1. bare TiN(100), bis(cyclopentadienyl)dihydridomolybdenum adsorbed on a full inhibitor layer of aniline (bound by aniline → C6H6N* + ½ H2; 4.5 per nm²), less one molecule per cell,, 1.78 nm² cell: r2SCAN+rVV10 minimum C(molecule)–Ti(surface) distance 2.69 Å, vertical position of the precursor's Mo atom relative to the topmost non-hydrogen atom of the unperturbed layer, positive above -1.0 Å, sum of the Bader net atomic charges over the adsorbed molecule 0.01 e